{"compound": "SrScSb", "space_group": "P4/nmm, #129", "method": "r²SCAN+SOC", "near-Fermi-level density of states (DOS, window half-width ≈ 0.2 eV) [states/eV per atom]": 0.946}
{"compound": "ordered Ga0.5Al0.5P0.5As0.5", "space_group": "Pmm2, #25", "system": "neutral Al-on-P antisite defect (AlP), pure-element reservoirs, 32-atom supercell", "method": "PET-OMat-S (machine-learned potential)", "ΔEf [eV]": 3.18}
{"compound": "Zn3Ga5", "space_group": "R-3m", "system": "Cd substituting for Zn, 1 in 12", "method": "BEEF-vdW", "near-Fermi-level density of states (DOS, window half-width ≈ 0.4 eV) [states/eV per atom]": 0.379}
{"compound": "BaSrCdAs2", "space_group": "Cmc21, #36", "system": "Si incorporated on the As sublattice (SiAs) (6-fold site), 1 out of 12", "method": "SG4", "calculated largest energy gap near the Fermi level [eV]": 0.588, "calculated occupied-unoccupied gap [eV]": 0.000}
{"compound": "chalcopyrite AgAlS2", "space_group": "I-42d", "system": "W substituting for Al, 1 in 10", "method": "DD-PBE0", "calculated largest energy gap near the Fermi level [eV]": 1.468, "calculated occupied-unoccupied gap [eV]": 1.438, "net spin magnetization integrated over the cell [Bohr magnetons]": 1, "largest on-site spin moment [Bohr magnetons]": 0.572, "experiment": "undoped AgAlS2 (chalcopyrite, I-42d): band gap = 3.13 eV"}
{"compound": "dugganite-type Pb3Mn3P2TeO14", "system": "neutral vacancy on the O sublattice (VO) (site 1 of 3), pure-element reservoirs, 46-atom supercell", "method": "DFT-PBEsol", "remark": "not the ground state", "ΔEf [eV]": 4.18}
{"compound": "ZrTiB4", "space_group": "P6/mmm", "system": "(11-20) surface, 7.7 Å film", "method": "DFT-PBEsol", "work function Φ [eV]": 4.27}
{"compound": "La8AuZn2", "space_group": "C2/m, #12", "method": "DFT-PBEsol", "heat of formation [eV atom⁻¹]": -0.22}
{"compound": "Sr2Au3ZnGa4", "space_group": "P-4m2, #115", "system": "neutral vacancy on the Sr sublattice (VSr), supercell of 40 atoms", "method": "vdW-DF2", "near-Fermi-level density of states (DOS, window half-width ≈ 0.4 eV) [states/eV per atom]": 0.478}
{"compound": "Ti3MnCo4", "space_group": "Im-3m", "method": "DFT (r2SCAN)", "net magnetic moment μ [μB per atom]": 0.84}
{"compound": "Hf2ZrCo", "space_group": "Cmc21", "method": "hybrid DFT (HSE06)", "near-Fermi-level density of states (DOS, window half-width ≈ 0.4 eV) [states/eV per atom]": 0.839, "mixing energy relative to Zr3Co and Hf3Co in the Cmcm structure [meV per atom]": -0.629}
{"compound": "ordered SnTe0.25S1.75", "space_group": "Fmm2, #42", "method": "r²SCAN+D3(BJ)", "mh* (harmonic average over directions) [m_0]": 0.960, "Voigt–Reuss–Hill shear modulus [GPa]": 13.31, "Hill Young's modulus EH [GPa]": 34.29, "mixing energy relative to SnS2 and SnTe2 in the P42/nmc structure [meV per atom]": 11.63, "Voigt-Reuss-Hill Poisson ratio ν_VRH": 0.288}
{"compound": "MgZrRuRh(110) slab", "space_group": "F-43m, #216", "system": "8.9 Å thick film", "method": "DFT-PBEsol", "near-Fermi-level density of states (DOS, window half-width ≈ 0.2 eV) [states/eV per atom]": 0.747}
{"compound": "CoO8Cl2", "system": "two-dimensional crystal", "method": "DFT (r2SCAN)", "a [angstrom]": 4.801, "z_max − z_min of the atomic positions [angstrom]": 6.294}
{"compound": "CuGaTe2", "space_group": "P3m1", "system": "(11-20) surface, 6.4 Å film", "method": "DFT (r2SCAN)", "calculated VBM–CBM gap [eV]": 0.66, "experiment": "bulk CuGaTe2 (chalcopyrite, I-42d): band gap = 1.18 eV"}
{"compound": "Y4SiSbTe2", "space_group": "P2/m, #10", "method": "DFT (r2SCAN)", "near-Fermi-level density of states (DOS, window half-width ≈ 0.4 eV) [states/eV per atom]": 0.283}
{"compound": "NdRh2P2", "space_group": "P4/nmm, #129", "method": "DFT (r2SCAN)", "net magnetic moment μ [μB per atom]": 0.65}
{"compound": "ordered Sn0.5Ge0.5Se2", "system": "two-dimensional crystal", "method": "WC", "near-Fermi-level density of states (DOS, window half-width ≈ 0.4 eV) [states/eV per atom]": 0.237}
{"compound": "cubic Zr2C(001) slab", "space_group": "Fd-3m, #227", "system": "4.7 Å thick film", "method": "PET-OMat-S (machine-learned potential)", "E_surf [J m⁻²]": 1.48}
{"compound": "CoPt2O6(10-11) slab", "space_group": "P-31m, #162", "system": "12.0 Å thick film", "method": "DFT (r2SCAN)", "work function Φ [eV]": 6.45}
{"compound": "CaLaZnIn", "space_group": "F-43m", "system": "Pb substituting for In, 1 in 8", "method": "hybrid DFT (HSE06)", "near-Fermi-level density of states (DOS, window half-width ≈ 0.4 eV) [states/eV per atom]": 0.464}
{"compound": "Co2Pt4CuAl(010) slab", "space_group": "Cm, #8", "system": "5.4 Å thick film", "method": "DFT-PBEsol", "near-Fermi-level density of states (DOS, window half-width ≈ 0.2 eV) [states/eV per atom]": 1.112, "spin polarization near the Fermi level [%]": -53.11, "largest on-site spin moment [Bohr magnetons]": 1.960}
{"compound": "Hf6O", "space_group": "P-31m, #162", "method": "DFT (r2SCAN)", "near-Fermi-level density of states (DOS, window half-width ≈ 0.4 eV) [states/eV per atom]": 0.568}
{"compound": "Ba3NiO4", "space_group": "R-3c, #167", "system": "Cs incorporated on the Ba sublattice (CsBa), 1 out of 12", "method": "DFT (r2SCAN)", "net spin magnetization integrated over the cell [Bohr magnetons]": 9, "largest on-site spin moment [Bohr magnetons]": 1.516}
{"compound": "Sc2Te3(0001) slab", "space_group": "R-3c, #167", "system": "6.6 Å thick film", "method": "DFT (r2SCAN)", "E_surf [J m⁻²]": 0.72}
{"compound": "Ca3Pt6PdB2", "space_group": "C2/m", "method": "rVV10", "near-Fermi-level density of states (DOS, window half-width ≈ 0.4 eV) [states/eV per atom]": 0.272}
{"compound": "KBr3(001) slab", "space_group": "P-1, #2", "system": "21.0 Å thick film", "method": "DFT-PBEsol", "E_surf [J m⁻²]": 0.09}
{"compound": "Mg2FeGa3(10-10) slab", "space_group": "P63/mmc, #194", "system": "13.5 Å thick film", "method": "DFT (r2SCAN)", "net magnetic moment μ [μB per atom]": 0.37}
{"compound": "RbKSe5(010) slab", "space_group": "Cm, #8", "system": "21.0 Å thick film", "method": "DFT-PBEsol", "CBM depth below vacuum [eV]": 3.77}
{"compound": "TiCo", "space_group": "Pm-3m", "system": "W substituting for Co, 1 in 16", "method": "DFT (r2SCAN)", "near-Fermi-level density of states (DOS, window half-width ≈ 0.4 eV) [states/eV per atom]": 0.602, "spin polarization near the Fermi level [%]": 62.79, "largest on-site spin moment [Bohr magnetons]": 1.311}
{"compound": "NiAl3", "space_group": "Pnma", "method": "MS1", "near-Fermi-level density of states (DOS, window half-width ≈ 0.4 eV) [states/eV per atom]": 0.280}
{"compound": "CuGePSe", "space_group": "R3m", "system": "(11-20) surface, 13.4 Å film", "method": "DFT-PBEsol", "work function Φ [eV]": 4.87}